{"compound": "HoAgSe2", "space_group": "#109", "method": "r²SCAN shifted to the HSE06 gap", "refractive index at 589 nm (E ⊥ c)": 3.08, "nc(589 nm)": 2.92}
{"compound": "Y6Bi3SbSe2", "space_group": "#12", "method": "r²SCAN+rVV10", "Y 4d projected DOS at the Fermi level (states/eV per Y atom)": 0.51, "Bi 6s projected DOS at the Fermi level (states/eV per Bi atom)": 0.003, "Bi 6p projected DOS at the Fermi level (states/eV per Bi atom)": 0.10, "Sb 5s projected DOS at the Fermi level (states/eV per Sb atom)": 0.005, "Sb 5p projected DOS at the Fermi level (states/eV per Sb atom)": 0.085, "Se 4p projected DOS at the Fermi level (states/eV per Se atom)": 0.050}
{"compound": "PtSi", "space_group": "I4/mcm", "method": "DFT (r2SCAN)", "C11 [GPa]": 156, "C12 [GPa]": 142, "C13 [GPa]": 79.3, "C33 [GPa]": 339, "C44 [GPa]": 49.5, "C66 [GPa]": 73.2}
{"compound": "Cs2Cu3PuCl12", "space_group": "#12", "method": "r²SCAN+U+rVV10", "E_form [eV per atom]": -1.43}
{"compound": "ScTaSbO6", "space_group": "P42nm", "method": "DFT (r2SCAN)", "reflectivity at 450 nm [%]": 12, "reflectivity at 550 nm [%]": 21, "reflectivity at 633 nm [%]": 22, "reflectivity at 650 nm [%]": 21}
{"compound": "Ti2NbP", "space_group": "#62", "method": "DFT (r2SCAN)", "E_form [eV per atom]": -0.87}
{"compound": "SrCaNi3", "space_group": "#156", "method": "r²SCAN+rVV10", "ε2^inter(0.5 eV)": 76, "ε2^inter(0.75 eV)": 37, "ε2^inter(1 eV)": 32, "ε2^inter(1.25 eV)": 19, "ε2^inter(1.5 eV)": 14, "ε2^inter(2 eV)": 8.5}
{"compound": "AlCrF6", "space_group": "#163", "method": "r²SCAN+U", "mean Bader charge on aluminum atoms [e]": 2.65, "mean Bader charge on chromium atoms [e]": 2.12, "mean Bader charge on fluorine atoms [e]": -0.79}
{"compound": "AuInO2", "space_group": "#194", "method": "DFT (r2SCAN)", "magnitude of the O quadrupole coupling constant [MHz]": 2.91, "highest O NQR frequency [MHz]": 0.873}
{"compound": "Ca2NiPt3Sb4", "space_group": "P-4m2", "method": "DFT (r2SCAN)", "position of the reflectivity dip [nm]": 510, "reflectivity at the dip [%]": 37}
{"compound": "Ag3CoPd3O8", "space_group": "#12", "method": "hybrid DFT (HSE06)", "max. abs. magnetic moment per Pd atom (within atomic spheres) [Bohr magnetons]": 0.53, "max. abs. magnetic moment per O atom (within atomic spheres) [Bohr magnetons]": 0.26}
{"compound": "PSe", "space_group": "#12", "method": "r²SCAN+rVV10", "avg. Bader vol. (P) [Å3]": 21.1, "avg. Bader vol. (Se) [Å3]": 29.2}